When monoclinic Ca₂P₂S₆ in P2₁/c, monoclinic is calculated with DFT-r2SCAN, the calculated minimum direct energy gap is 3.54 eV.
We ran DFT-r2SCAN on Li3(SO4)F in P4/nmm and found that its calculated minimum direct energy gap is 7.44 eV.